We ran MACE-MPA-0 (machine-learned potential) on tetragonal Mo9PtNiCu (#99) (+1.6% isotropic strain within the (001) plane) and found that its strain energy is 2.913 meV per atom and its direction-averaged in-plane stress σip (positive for tension) is 1.806 GPa.